Computed values

According to HSE06-D3(BJ)//r²SCAN+rVV10, the reaction SiH2(g) + CH3* → CH2(SiH3)* (insertion in a surface bond) at a surface Si atom on otherwise H-covered cubic SiC(001)-2×1 (3C polytype) (a neighbouring Si bears H, 1.52 nm² cell) (remark: not checked against measurements; a structure isn't fully relaxed) has a pre-reaction adsorption energy, negative when bound of -0.46 eV and an overall reaction energy, from the separated reactants to the product of -2.77 eV.

At the RPBE on r²SCAN geometries level, a Mn dopant on a B site (Mn_{B}) in zirconium diboride (ZrB2) (P6/mmm) (rich limits set by the pure elements or spontaneous vacancies, ignoring other compounds) (remark: not checked against measurements; may not be converged with the cell's size) shows a solution energy of Mn under Zr-rich conditions, relative to bulk Mn of 3.17 eV and a solution energy of Mn under B-rich conditions, relative to bulk Mn of 4.66 eV.

At the harmonic transition-state theory on rev-vdW-DF2 level, (CH3)2NNH2(ads) → CH3N(CH2)NH2(ads) + H(ads) on Me-amd-precovered (3.1 nm⁻²) Ru(0001) (1.59 nm² cell, Me-amd: N,N'-dimethylacetamidinate) (remark: this method missed its lab check on clean surfaces' barriers; may be too fast, as any rise to the separated fragments isn't counted) shows a log10 k_f(200 °C) in s⁻¹ of 8.0, a log10 k_f(300 °C) in s⁻¹ of 8.8 and a log10 k_f(400 °C) in s⁻¹ of 9.3.

According to rev-vdW-DF2, the reaction Ir(Me-amd)(CO)2* → Ir(Me-amd)(CO)* + CO* on Ir(111) precovered with 7.4 Si per nm² (1.61 nm² cell, Me-amd: N,N'-dimethylacetamidinate) (remark: this method missed its lab check on clean surfaces' barriers; the barrier may be far too high, as the path may not begin at the reactant's lowest pose; it binds differently on the clean surface) has a change in transition-state energy from the clean surface, with both energies relative to the gas of 2.11 eV.

At the rev-vdW-DF2//r²SCAN+rVV10 level, the reaction Ga(Me2amd)2* + F* → Ga vacancy + GaF(Me2amd)2(g) (Me2amd = N,N'-dimethylacetamidinate) at a top Ga atom (originally bonded to 5 F) on amorphous GaF3 (1.39 nm² cell) (remark: not checked against measurements; one site of one small amorphous model) shows a desorption energy (E_des) of the etch product of 3.14 eV.

At the HISS level, a defect pair of interstitial H and a S dopant on a N site (H_{i}–S_{N}) in wurtzite gallium(III) nitride (net spin 0 μB at charge +2 and 1 μB at charge +1) (remark: one charge is never the lowest (negative U); the pair isn't bound at some charges; this method missed its lab check) shows a (2+/1+) CTL above the VBM of 3.39 eV and a (2+/1+) CTL below the CBM of 0.66 eV.

According to r²SCAN molecular dynamics, one impact of a neutral 50 eV Xe atom on fluorinated (-111)-oriented surface of monoclinic-phase HfO2 with fluorine at 18.3 atoms per square nanometre (incident along the normal, aimed at a point 0.1 Å from the highest Hf atom, on a line that passes 0.54 Å from F 1.8 Å above the top and 0.10 Å from Hf at the top, slab at 0 K, depths below the host's highest atom, negative above it) (remark: one trajectory, not a mean) has a projectile depth position (t = 55.2 fs) of -1.57 Å, a projectile depth position (t = 63.6 fs) of -1.44 Å, a projectile depth position (t = 147.6 fs) of -2.15 Å, a projectile depth position (t = 189.5 fs) of -2.72 Å, a projectile depth position (t = 229.2 fs) of -3.32 Å and a projectile depth position (t = 305.4 fs) of -4.50 Å.

According to hybrid DFT (HSE06), a Ti dopant on a B site (Ti_{B}) in cubic boron arsenide (net spin 1 μB at charge 0 and 2 μB at charge -1) (remark: such values missed their lab check) has a Franck–Condon energy E_FC in final charge state 0, from the ground-state geometry of initial charge state -1 of 0.03 eV, a mean number of phonons emitted (Huang–Rhys factor) on relaxing in charge state 0 from the charge -1 geometry of 1.1, an effective mode energy in charge state 0, one-dimensional 0/-1 configuration coordinate of 27 meV, a Franck–Condon energy E_FC in final charge state -1, from the ground-state geometry of initial charge state 0 of 0.03 eV, a mean number of phonons emitted (Huang–Rhys factor) on relaxing in charge state -1 from the charge 0 geometry of 1.1 and an effective mode energy in charge state -1, one-dimensional 0/-1 configuration coordinate of 28 meV.

At the HSE06 on r²SCAN geometries level, an O atom (of a hydroxyl; neighbours Ga at 2.00 Å (which has 5 O), In at 2.13 Å (5 O), In at 2.47 Å (5 O); H at 1.000 Å; 1.0 Å from the defect) at interstitial H (charge +1; as a hydroxyl; nearest metals Zn at 2.5 Å, Ga at 2.5 Å, Zn at 2.5 Å, In at 2.7 Å and In at 2.7 Å) in amorphous In-Ga-Zn oxide (In:Ga:Zn = 2:1:2) (remark: such values missed their lab check; a learned potential made the glass; includes a lasting rearrangement of the glass; the sign means little, as η is near 1) shows a ¹⁷O quadrupole coupling constant (C_Q) of -4.84 MHz and a η (EFG) of 0.98.

At the r²SCAN+rVV10//rev-vdW-DF2 level, the reaction CH3CCH* → CH3CC* + H* on Al/Cu-terminated η2-CuAl(001) (axes b < c < a) (remark: not checked against measurements) shows a reaction energy at infinite separation of the adsorbed species of 0.76 eV.

At the r²SCAN ΔSCF on r²SCAN+rVV10 geometries level, a Cl atom (bonded to W) of intact adsorbed WCl5 on bare (010) surface of NiSi (space group Pnma, b < a and b < c) (coverage 0.89 per nm²) (remark: not checked against measurements; the thin slab distorts; the surface is metastable, as it has a lower form; at best metastable, as a reacted form is lower) shows a Cl 2p3/2 BE shift, initial-state part (adsorbate-free surface WF added, reference: Cl bonded to H in gas-phase HCl) of -1.03 eV.

According to r²SCAN on r²SCAN+rVV10 geometries, an O atom (bonded to 3 Al of the surface) of reacted CO2 (split into O (on Al) and CO (on Al)) on bare Al(111) (coverage 0.91 per nm²) (remark: other products may be lower) has a ground-state q_Bader(O) of -1.76 e, a Bader charge of O with the core hole (hole charge included) of -1.07 e and an adsorbate Bader electron gain in the core-hole state (overstates charge transfer) of 0.38.

At the rev-vdW-DF2 level, the NH* → H* + N* elementary step on the (110) facet of ZrAl3 in the D0₂₃ structure (Al termination) shows a length of the breaking N-H bond in the transition state of 1.60 Å, a TS imaginary mode frequency with a frozen slab (absolute value) of 1296 cm^-1, a q_ads(TS), net Bader charge of -2.14 e and a zero-point energy correction to the forward activation energy of -0.18 eV.

At the optB86b-vdW on r²SCAN geometries level, interstitial Sn (Sn_{i}) in tungsten semicarbide (W2C) (P-31m) (remark: not checked against measurements; a lower, disordered structure isn't counted) shows an E_sol(Sn) vs. bulk Sn of 7.85 eV.

At the harmonic transition-state theory on rev-vdW-DF2 level, the reaction Rh(cyclo[CH2CH2CHCHCH2CHCHCH])(EtCp)* → Rh(EtCp)* + cyclo[CH2CH2CHCHCH2CHCHCH]* on Rh(100) (remark: this method missed its lab check on barriers; a bond is so stretched that an adsorbate may be little more than its pieces; close to its periodic image, so may depend on the cell's size; the barrier may be far too high, as the path may not begin at the reactant's lowest pose; the path may not begin at the reactant's pose; DFT didn't follow the whole path; the saddle is mainly another motion than the bond's breaking) shows a log10 k_f(200 °C) in s⁻¹ of 5.0, a log10 k_f(300 °C) in s⁻¹ of 6.2 and a log10 k_f(400 °C) in s⁻¹ of 7.0.

According to HISS, an N dangling bond (backed by two Si) with added H near the interface of Si3N4 on the polar faces of Al0.25Ga0.75N (3.3 Å into the amorphous Si3N4 from interface 1, the metal face, (0001), of Al0.25Ga0.75N against Si3N4) (remark: one site in one model; the defect moves or rebonds away from this site; a lower structure may be missing; not checked against measurements) has a BE w.r.t. free H atom (positive = bound, midgap E_F in Al0.25Ga0.75N) of 3.85 eV and a binding energy relative to an isolated H atom with the Fermi level at the conduction band minimum of Al0.25Ga0.75N (positive = bound) of 1.54 eV.

According to binary-encounter-Bethe (BEB) theory on G0W0 levels//ωB97X-D3(BJ), gaseous SiMe2(OiPr) (name: isopropoxodimethylsilicon) (remark: this method missed its lab check) has a peak electron-impact total ionization cross section (TICS) of 20.4 Å².

According to DFT (r2SCAN), Ge on Al's site next to a vacancy of O in alpha-Al2O3 (R-3c) (net spin 1 μB at charge +2 and 0 μB at charge +1) (remark: one charge is never the lowest (negative U); such values missed their lab check) has a Franck–Condon energy E_FC in final charge state +2, from the ground-state geometry of initial charge state +1 of 1.72 eV, a mean number of phonons emitted (Huang–Rhys factor) on relaxing in charge state +2 from the charge +1 geometry of 43, an effective mode energy in charge state +2, one-dimensional +2/+1 configuration coordinate of 34 meV, a Franck–Condon energy E_FC in final charge state +1, from the ground-state geometry of initial charge state +2 of 1.74 eV, a mean number of phonons emitted (Huang–Rhys factor) on relaxing in charge state +1 from the charge +2 geometry of 51 and an effective mode energy in charge state +1, one-dimensional +2/+1 configuration coordinate of 28 meV.

According to RPBE, an ordered alloy with Ni substituting for 1 of 16 Mo atoms in molybdenum (Mo) (Im-3m) (neutral Mo15Ni cell of symmetry Pm-3m, in tension along [100], other stresses relaxed) (remark: not checked against measurements; earlier instabilities weren't tested) has an ideal strength in tension (first peak of the true stress vs. strain curve) of 21.8 GPa, an engineering tensile strain at peak stress of 11.9 % and an ideal tensile strength change (σ_alloy − σ_host)/σ_host of -20.3 %.

According to r²SCAN+rVV10 with PBEsol's Born charges and ε∞, perovskite PbTiO3 ((110) film at 0% biaxial strain, space group P1, pseudocubic axes a ≤ b, single domain at 0 K and fixed strain) (remark: this method missed its lab check; the cell is polar, so this may be a frozen ferroelectric's response) has an out-of-plane dielectric constant between fields of ±1 MV/cm of 82.5, a field-induced polarization perpendicular to the film at 1 MV/cm, for the stiffer field polarity of 6.44 μC cm⁻² and a capacitive energy density at 1 MV/cm (E ⊥ film plane, stiffer bias direction) of 3.13 J/cm³.

According to DFT (r2SCAN), a K dopant on a B site (K_{B}) in zincblende boron nitride has a shortest K–N bond length, q = -2 of 2.00 Å and a Δr(K) from the lattice site, q = -2 of 0.03 Å.

According to hybrid DFT (HSE06), interstitial O near the a-La2O3/a-SiO2 interface (5.3 Å into the amorphous La2O3 from interface 1, bonded to 3 La + 1 O at charge +2, bonded to 4 La at charge -2) (remark: one site in one model; a metastable level; includes a wider rearrangement of the stack; this method missed its lab check) has a (0/-1) charge transition level above the VBM of amorphous La2O3 of 2.13 eV, a conduction band minimum of amorphous La2O3 minus the (0/-1) charge transition level of 2.59 eV, a (0/-1) charge transition level above the VBM of amorphous SiO2 of 4.28 eV and a conduction band minimum of amorphous SiO2 minus the (0/-1) charge transition level of 3.19 eV.

According to LAK with a full core hole on r²SCAN geometries, an O atom (neighbours Ga at 1.83 Å (which has 4 O), Zn at 1.92 Å (3 O), Zn at 1.92 Å (4 O); 2.86 Å from the defect) at an O vacancy (charge 0; the missing O was bonded to 1 Ga and 2 Zn; nearest metals Ga at 1.5 Å, Zn at 1.6 Å, Zn at 1.7 Å, Zn at 3.5 Å and Zn at 3.6 Å) in amorphous gallium-zinc oxide (1:1 Ga:Zn) (1 eV broadening, energy scale calibrated to ZnO's measured peak) (remark: such values missed their lab check; a learned potential made the glass) has a X-ray absorption onset E_onset at the O K edge (0.25 Mb criterion) of 531.82 eV, a spectral centroid E_c of the oxygen K-edge absorption in the range 528 to 548 eV of 538.70 eV, an O K-edge XAS peak position (1st of 4 peaks) of 533.1 eV, an E_peak (O K-edge XAS, 2nd of 4 peaks) of 534.9 eV, an energy position of peak 3 of 4 in the O K-edge absorption spectrum of 536.9 eV and an energy position of peak 4 of 4 in the O K-edge X-ray absorption near-edge structure of 544.8 eV.

At the r²SCAN ΔSCF on r²SCAN+rVV10 geometries level, a C atom (bonded to 2 H, N and C; C-N 1.45 Å, C-C 1.53 Å; one of 3 alike) of intact adsorbed Hf(NEtMe)4 on clean AlN(10-10) slab (coverage 0.59 per nm²) (remark: not checked against measurements; partly dissociated, with a bond stretched by over 18%; at best metastable, as a reacted form is lower) shows a XPS chemical shift of C 1s vs. C bonded to 2 H, N and C in Hf(NEtMe)4(g) of 0.18 eV, a ΔE_IS(C 1s) relative to C bonded to 2 H, N and C in gaseous Hf(NEtMe)4 of 1.11 eV and a C 1s final-state shift ΔE_fs, referenced to C bonded to 2 H, N and C in the free Hf(NEtMe)4 molecule of -0.93 eV.